H-terminated Ge(110) (one H per surface Ge atom), etch step Br2(g) → Br (on a further Ge and a further Ge) + Br (on a further H), with the surface's Ge-Ge and Ge-H parted, which frees HBr (the first reaction of Br2 near the Ge-Ge back bond of (*Ge)(*GeH)2GeH), 1.36 nm² cell by r2SCAN+rVV10 => Br-Br distance at the transition state (a bond that the reaction breaks) 2.60 Å
zirconium orthosilicate (I41/amd), F_O–La_Zr, charge +1, spin 1/2, about C1 symmetry, nucleus: O with 1 Si at 1.66 Å and 2 Zr at 2.21 to 2.30 Å, 2.26 Å from the atom with the most spin by DFT-HSE06 (remark: the defect's images may have set the spin's place; the sign means little, as η is near 1) => quadrupole coupling eQVzz/h of ¹⁷O 4.23 MHz, field-gradient asymmetry η 0.95
dissociation of adsorbed SiH3CH3 into SiH2CH3* and H* on Si-terminated CoSi2(111) bearing 6.3 CH2CHCH2 per nm², 1.12 nm² cell by RPBE//rev-vdW-DF2 (remark: the surface itself rearranges; the search may have missed a lower arrangement of the layer; no saddle was found on the path; the reactant is unbound in this method, so this means little) => energy of the proposed path's top above the adsorbed reactant 2.69 eV
low-cristobalite SiO2(101) carrying 4.9 single (Q³) SiOH groups per 100 Å², reaction O-H* + Pd(acac)2 → O-Pd(acac)* + Hacac (first ligand exchange), 1.63 nm² cell by rev-vdW-DF2//r2SCAN+rVV10 (remark: r2SCAN+rVV10 missed its lab check on barriers; the path ends above the lowest product, and the step's own rise may be far lower) => overall barrier (largest rise from any state to a later one, desorption included) 2.48 eV
monoclinic gallium(III) oxide, Hf_Ga–V_Ga, on the Ga site with 4 O neighbours at a mean 1.84 Å and the Ga site with 4 O neighbours at a mean 1.84 Å, net spin 2 μB at charge 0 and 1 μB at charge -1 by DFT-r2SCAN (remark: it has rearranged away from the named sites; one charge is never the lowest (negative U); such values missed their lab check) => effective phonon energy (charge 0, along the 0/-1 configuration coordinate) 32 meV, relaxation energy (charge -1, from the geometry of charge 0) 0.83 eV, Huang Rhys factor (charge -1, from the geometry of charge 0) 19, effective phonon energy (charge -1, along the 0/-1 configuration coordinate) 34 meV, emission width at 0 K (electron capture at charge 0) 0.41 eV
pristine (100) facet of Cu, ordered monolayer of the phosphonic acid C6H2F5O3P (R-PO(OH)2 → RPO3H* + ½ H2, R = pentafluorophenyl), 3.94 molecules per nm², 2 per cell by rev-vdW-DF2 (remark: this kind of calculation missed its lab check; such tilts were far too large) => mean tilt of the tails from the surface normal 17 degrees
amorphous In-Ga-Zn oxide (In:Ga:Zn = 1:4:1), O atom (bonded to 3 Ga; 3.67 Å from the defect) at interstitial H (charge +1; as a hydroxyl; nearest metals Ga at 2.4 Å, In at 2.8 Å, Ga at 2.8 Å, Ga at 3.0 Å and In at 3.1 Å) by LAK on r2SCAN geometries (remark: such values missed their lab check; a learned potential made the glass) => quadrupole coupling C_Q of ¹⁷O 4.00 MHz
gaseous Te(OiPr)2, name: diisopropoxotellurium by G0W0@ωB97X-D3(BJ)//ωB97X-D3(BJ) (remark: not checked against measurements) => binding energy of occupied level 14 (counted from the highest, with levels of like energy grouped) 22.5 eV, binding energy of occupied level 15 (counted from the highest, with levels of like energy grouped) 24.6 eV, binding energy of occupied level 16 (counted from the highest, with levels of like energy grouped) 30.5 eV
pristine (111) facet of Pt, ordered monolayer of the phosphonic acid C11H25O3P (R-PO(OH)2 → RPO3H* + ½ H2, R = undecyl), 5 molecules per nm², 1 per cell by r2SCAN+rVV10 on rev-vdW-DF2 geometries (remark: this kind of calculation missed its lab check; such changes were mostly too negative; includes a rearrangement of the surface) => change in work function on coating -2.22 eV
V_O + H near the interface of m-HfO2(001) on amorphous SiO2, 0.5 Å into the monoclinic HfO2 from interface 2 by DFT-HSE06 (remark: one site in one model; this method missed its lab check) => transition level above valence band of monoclinic HfO2 (+1/-1) 4.26 eV
InAl3P4 (P-43m), Gd on In's site, an ordered alloy, with the pure elements as reservoirs by DFT-HSE06 (remark: the guest's 4f shell is frozen; not checked against measurements) => formation energy with Fermi level in mid gap -0.77 eV, most stable charge with Fermi level in mid gap 0.00 e, formation energy with Fermi level at valence band top (charge 0) -0.77 eV
interstitial C near the interface of nitrided SiO2 on 4H-SiC(11-20), 7.3 Å into the 4H-SiC from interface 2, bonded to 1 C + 2 Si at charge +2, bonded to 1 C + 3 Si at charge -2 by DFT-HSE06 (remark: one site in one model; this method missed its lab check) => vertical level above valence band of 4H-SiC (charge +1 to 0) 2.06 eV, relaxation energy after the vertical transition (charge +1 to 0) 0.53 eV, vertical level above valence band of 4H-SiC (charge 0 to +1) 1.04 eV, relaxation energy after the vertical transition (charge 0 to +1) 0.49 eV, mass-weighted displacement ΔQ between the charge states (+1/0) 1.1 amu^½ Å
gas-phase addition MoO2(acac)2 + SiH2Cl2 → MoO(SiH2ClO)(acac)2Cl, acac: acetylacetonate by transition-state theory with Eckart tunneling on ωB97M-V//ωB97X-D3(BJ) (remark: not checked against measurements; part of the path wasn't followed, so the barrier may be higher; may be far slower at low pressure) => log10 of the rate constant in cm³ molecule⁻¹ s⁻¹ (100 °C, high-pressure limit) -23.4, log10 of the rate constant in cm³ molecule⁻¹ s⁻¹ (200 °C, high-pressure limit) -21.9, log10 of the rate constant in cm³ molecule⁻¹ s⁻¹ (300 °C, high-pressure limit) -20.9, log10 of the rate constant in cm³ molecule⁻¹ s⁻¹ (400 °C, high-pressure limit) -20.2
reaction AlH(N(CH3)2)2* → Al(N(CH3)2)2* + H* on Al-terminated D023-ZrAl3(110) by harmonic transition-state theory on RPBE//rev-vdW-DF2 => log10 of the forward rate constant in s⁻¹ (200 °C) 10.4, log10 of the forward rate constant in s⁻¹ (300 °C) 11.0, log10 of the forward rate constant in s⁻¹ (400 °C) 11.4, log10 of the backward rate constant in s⁻¹ (300 °C, per site at unit coverages) 11.3, log10 of the reaction probability per collision from the gas (300 °C) 0.0
Hf precursor TDMAH adsorbed on a bare (111)-oriented Au substrate, coverage 0.86 per nm², intact by r2SCAN+rVV10 (remark: the real surface's reconstruction is left out) => shortest bond from adsorbate Hf to surface Au 3.16 Å, shortest bond from adsorbate N to surface Au 2.46 Å, largest change in Hf-N bond length on adsorption 0.078 Å, largest change in C-N bond length on adsorption 0.016 Å
reaction Mo(PF3)* → Mo* + PF3* on Mo/Si-terminated tetragonal MoSi2(110) by harmonic transition-state theory on r2SCAN+rVV10//rev-vdW-DF2 (remark: the same calculation in rev-vdW-DF2 missed its lab check on barriers; the saddle has no imaginary mode on a rigid slab) => log10 of the backward rate constant in s⁻¹ (300 °C, per site at unit coverages) 12.1
glassy In2O3, In atom (bonded to 4 O at 2.08 to 2.13 Å), defect-free, quenched sample 7 by DFT-r2SCAN (remark: such values missed their lab check, which had only other elements; a learned potential made the glass) => quadrupole coupling C_Q of ¹¹⁵In 301 MHz, field-gradient asymmetry η 0.42
GeO2 with an amorphous structure, reaction Ge-O + CH3OH → Ge-OCH3 + H-O of one molecule with one Ge-O bond, at one 1.74 Å bond picked as typical, with the attacked Ge bonded to 4 O, and the leaving O to 2 Ge at an angle of 126° to the bond by r2SCAN on r2SCAN+rVV10 geometries (remark: not checked against measurements; a learned potential made the glass; other bonds change too) => energy of the molecule beside the bond before it reacts (relative to the free gas and the empty glass) -0.21 eV
elementary step SiH3Cl* → SiH2Cl* + H* on the Si termination of tetragonal WSi2(112) at 8.0 nm⁻² Cl precoverage, 1.24 nm² cell by r2SCAN+rVV10//rev-vdW-DF2 (remark: the same calculation in rev-vdW-DF2 missed its lab check on clean surfaces' barriers; the layer has a lower arrangement that the search missed; the surface itself rearranges; the layer rearranges into a higher form than its reference, and a lower one may exist; may include a further rebuilding of the surface; the clean surface's value is doubtful; it binds differently on the clean surface) => energy of the transition state less that on the clean surface, both relative to the gas 1.22 eV
amorphous Ga-Zn oxide (Ga:Zn = 1:1), H atom (of a hydroxyl; nearest O at 0.970 and 2.04 Å; its O has Zn at 1.96 Å (which has 5 O), Zn at 2.08 Å (4 O)) at interstitial H (charge -1; as a hydroxyl; nearest metals Ga at 2.5 Å, Zn at 2.6 Å, Zn at 2.8 Å, Zn at 2.8 Å and Ga at 3.1 Å) by HSE06 on r2SCAN geometries (remark: such values missed their lab check, which had only other elements; a learned potential made the glass; metals trap two of the electrons; includes a lasting rearrangement of the glass) => quadrupole coupling C_Q of ²H 0.279 MHz, field-gradient asymmetry η 0.08
initially bare InP(110), after adsorbing 12.2 Br per nm², reaction 1/2 Br2(g) → Br(surface), 1.47 nm² cell by RPA@PBEsol//r2SCAN+rVV10 (remark: r2SCAN+rVV10 missed its lab check on metals; a rebuilt layer, which a real surface needn't reach) => mean reaction energy (from zero up to this coverage) -1.25 eV
gas-phase dissociation WCl5(NHtBu) → WCl5 + NHtBu by ωB97M-V//ωB97X-D3(BJ) (remark: not checked against measurements) => bond dissociation energy at 0 K 2.00 eV
bilayer of GaSe-type Ga2SSe (S-Ga-Ga-Se from the bottom) on SnS2 sliding from AbC AccA to AbC BaaB stacking, sites lettered from the bottom, anions in capitals, strained to a common lattice by optB86b-vdW (remark: not checked against measurements) => lattice constant 3.677 Å, change in the electrostatic potential step (vacuum above minus below) -52.3 mV, switchable 2D polarization (half the magnitude of the change in the vertical dipole per area) 0.232 pC/m
vapor-phase ligand metathesis of SiH3F with BH3 giving SiH4 and BH2F by transition-state theory with Eckart tunneling on PW6B95-D3(BJ)//ωB97X-D3(BJ) (remark: not checked against measurements) => log10 of the rate constant in cm³ molecule⁻¹ s⁻¹ (100 °C, high-pressure limit) -18.1, log10 of the rate constant in cm³ molecule⁻¹ s⁻¹ (200 °C, high-pressure limit) -17.0, log10 of the rate constant in cm³ molecule⁻¹ s⁻¹ (300 °C, high-pressure limit) -16.2, log10 of the rate constant in cm³ molecule⁻¹ s⁻¹ (400 °C, high-pressure limit) -15.6
HBr on the pristine SrO-terminated (001) surface of tetragonal SrTiO3, coverage 0.83 per nm², reacted: split into Br (on Sr) and H (on O), 1 Br-H bond opened by ωB97M-V//r2SCAN+rVV10 (remark: not checked against measurements; the real surface's reconstruction is left out; other products may be lower) => reactive adsorption energy from the gas (negative if exothermic) -2.90 eV
corundum (aluminum oxide), Ca_Al–Zr_Al, charge +2, spin 1, about C1 symmetry, nucleus: O with 4 Al at 1.87 to 2.19 Å and 1 O at 2.14 Å, with the most spin, mean of 2 alike by PBEsol on HSE06 geometries => isotropic ¹⁷O hyperfine coupling a -17.0 MHz, axial ¹⁷O hyperfine coupling b (A∥ = a + 2b) -31.9 MHz, quadrupole coupling eQVzz/h of ¹⁷O -6.14 MHz, net spin on the atom (in its Voronoi cell) 0.397 electrons
dissociation of adsorbed CH3CH2I into adsorbed CH2CH2I and H on Ir(111) with 1.9 preadsorbed Cp ligands per nm², 1.61 nm² cell by harmonic transition-state theory on RPBE//rev-vdW-DF2 (remark: the layer has a lower arrangement that the search missed; any barrier to entering the layer is left out; further bonds break past the saddle) => log10 of the reaction probability per collision from the gas (300 °C, if the layer doesn't block it) -8.4
tetragonal magnesium fluoride, Pb_Mg defect by DFT-HSE06 => zero phonon line (electron capture at charge +1) 6.56 eV, relaxation energy (electron capture at charge +1) 1.82 eV, mean phonon energy (electron capture at charge +1) 66 meV, lower bound on the Huang Rhys factor (electron capture at charge +1) 27.5, classical barrier to nonradiative capture (electron capture at charge +1) 3.09 eV, emission peak if radiative (electron capture at charge +1) 4.74 eV
bare Rh(111), band of the rock of CH3 bonded to In (the 3rd highest in wavenumber of 3 such; 2 modes per cell) at the reacting site after the step InMe3 → InMe2* + Me*, 1.0 nm² cell by rev-vdW-DF2 (remark: not checked against measurements; the product may have lower forms) => infrared intensity (per cell, field normal to the surface) 0.5 km/mol
trinickel aluminide (Pm-3m), bound I–vacancy pair, with the vacancy on the Ni site,, I next to 11 Ni and 1 Al, one Al atom moved from its own site to a site of Ni by r2SCAN+rVV10 on rescaled r2SCAN geometries (remark: not checked against measurements; run without spin, though r2SCAN would give the crystal moments; the lowest interstitial has a host atom off its site, which may take a high barrier to reach; in the undisturbed crystal it would dissolve less, bind to vacancies much more strongly and perhaps move faster; the small cell strains the interstitial, raising its energy) => binding energy of interstitial I to the vacancy (positive if they attract, without zero-point energy) 5.32 eV, binding energy of interstitial I to the vacancy (positive if they attract, with zero-point energy from r2SCAN) 5.32 eV
O/Mo(110) (2×1), 0.5 ML in threefold hollow sites, band of the rock of CH3 bonded to Si (the highest in wavenumber of 3 such; 3 modes per cell) at the reacting site after the step SiMe3(NMe2) → SiMe3* + NMe2*, 1.1 nm² cell by rev-vdW-DF2 (remark: not checked against measurements; the product may have lower forms) => infrared intensity (per cell, field normal to the surface) 52 km/mol
Ni2Al3 (P-3m1), C at a vacancy of Ni near Ni on Al's site, replacing one 2d Al atom by RPBE (remark: not checked against measurements) => formation energy relative to that of off-center C on Al's site, at the 2d Al site -0.26 eV